According to r²SCAN on HSE06 geometries, a B_Si-Coᵢ pair in Si (charge 0, spin 1, about C3v symmetry, nucleus: Si with 4 Si at 2.35 to 2.37 Å, 4.63 Å from the atom with the most spin, mean of 3 alike) has an integrated spin magnetization in the atom's Voronoi volume of 0.012 electrons.